Calculations on interstitial hydrogen near the interface between amorphous SiO<sub>2</sub> and monolayer MoS<sub>2</sub> (0.4 Å from interface 1 on the monolayer MoS<sub>2</sub> side, q = +1: bonded to 1 O, q = -1: bonded to 1 S) with HSE06+D3(BJ) (remark: one site in one model; this method missed its lab check) yield a vertical 0 → -1 transition level above the valence band maximum of monolayer MoS<sub>2</sub> of 2.00 eV, a Franck-Condon shift in the final state of the 0 → -1 charge transition of 0.23 eV, a vertical -1 → 0 transition level above the valence band maximum of monolayer MoS<sub>2</sub> of 1.59 eV, a Franck-Condon shift in the final state of the -1 → 0 charge transition of 0.19 eV and a configuration coordinate displacement ΔQ for the 0/-1 transition of 2.6 amu^½ Å.